[DFT-PBEsol] CuAu-ordered AlGaN2 in P-4m2 (remark: without LO-TO splitting): highest Γ-point phonon frequency = 686 cm-1
[DFT-PBEsol] monoclinic Hf4ZrO10 in C2/m, at 10 GPa: volume per atom = 10.2 Å³ per atom
[DFT (LDA)] layered alpha-lithium aluminium oxide, +1% biaxial strain in the (11-20) plane: theoretical band gap E_g = 6.61 eV
[DFT-PBE] tetragonal ZrSiS (zirconium silicon sulfide) in P4/nmm, +1% biaxial strain in the (001) plane: lowest zone-centre optic mode frequency (negative when imaginary) = 127.3 cm-1
[DFT-r2SCAN] epsilon-titanium(II) hydride: DOS within ~0.2 eV of E_F = 0.346 states/eV per atom, average Fermi velocity = 2.524 10⁵ m/s
[DFT (LDA)] tetragonal MnFe2Al in I4/mmm: net spin moment = 0.31 μ_B/atom; vs experiment: MnFe2Al (L2_1, Fm-3m): saturation moment per atom 0.395 μB
[DFT-PBEsol] cubic Ga4N3P in P-43m: volume per atom = 13.3 Å³ per atom
[DFT-r2SCAN] zinc blende SiSn: D_calc = 4.482 g cm⁻³, mean NN distance = 2.604 angstrom, lattice parameter a = 6.014 angstrom, average nearest-neighbor distance at the 4-coordinate Sn site = 2.604 angstrom